DFT results

Formula & Symmetry & System & Theory & Remark & Result & experiment \\
\hline
SI & Aea2, No. 41 & with the lattice vectors of SBr & r²SCAN+D3(BJ) & - & theoretical E$_g$ (direct) 1.631 eV & - \\
TiMoN2 & P-6m2 & - & PBE & without LO-TO splitting & highest-frequency Γ mode without LO–TO splitting 588 cm⁻¹ & - \\
SnPdCuAg & F-43m, No. 216 & - & r²SCAN+rVV10 & - & density of states N(E) averaged over approximately E$_F$ ± 0.2 eV 0.300 states/eV per atom; average Fermi velocity 11.19 10⁵ m/s; C$_{11}$ 133.8 GPa; C$_{12}$ 136.4 GPa; C$_{44}$ 62.00 GPa & - \\
ZrSiO4 & Fmmm & - & PBEsol & doubtful: it includes the strain energy of another functional's geometry & E$_{form}$ -2.9 eV/atom & ZrSiO4 (zircon, I41/amd): formation enthalpy -2034.2 kJ/mol (298 K) \\
NbTaN$_2$ & P-6m2, No. 187 & pressure: 3 GPa & revPBE & - & density of states at the Fermi energy 0.181 states/eV per atom; average Fermi velocity 4.686 10⁵ m/s & - \\
In2PAs & P3m1 & - & HSE06 & - & theoretical VBM–CBM gap 0.4 eV & - \\
GaIn$_2$S$_3$ & - & sheet & PBEsol & - & ionization potential (IP) 6.2 eV & - \\
SrAl2Si2 & P-3m1 & +2% uniaxial strain along [0001] & PW91 & - & density of states N(E) averaged over approximately E$_F$ ± 0.2 eV 0.121 states/eV per atom & - \\
Ge$_2$Ga$_2$Te$_5$ & P-3m1, No. 164 & +3% (0001) biaxial strain & rev-vdW-DF2 & - & mean atomic volume 28 A^3/atom & - \\
fluorite-type Sn$_2$Pt & - & - & AM05 & - & density of states N(E) averaged over approximately E$_F$ ± 0.2 eV 0.338 states/eV per atom; Voigt–Reuss–Hill shear modulus 29.51 GPa; Young's modulus E in the Hill approximation 81.07 GPa; C$_{11}$ 153.4 GPa; C$_{12}$ 83.36 GPa; C$_{44}$ 26.31 GPa & - \\
Ru$_6$NbTa & P4/mmm, No. 123 & - & PBEsol & without LO-TO splitting & highest-frequency Γ mode without LO–TO splitting 211 cm⁻¹ & - \\
Cu$_3$Pt & Pm-3m, No. 221 & - & r²SCAN+rVV10 & - & theoretical VBM–CBM gap 0.0 eV & band gap 0 eV (ordered L1_2, metallic, no gap) \\
IrPtCu6 & P-6m2 & - & LAK & - & density of states N(E) averaged over approximately E$_F$ ± 0.2 eV 0.545 states/eV per atom & - \\
matlockite (PbFCl) & - & pressure: 2 GPa & PBEsol & - & relative volume change -3.104 % & - \\
NaLaPb2O6 & I-42m & on the lattice of NaLaTi2O6 & mBJ & - & hole conductivity effective mass (directional harmonic mean) 0.578 mₑ & - \\
PbMgAg$_2$ & P6$_3$/mmc, No. 194 & - & PBE & - & density of states N(E) averaged over approximately E$_F$ ± 0.2 eV 0.297 states/eV per atom & - \\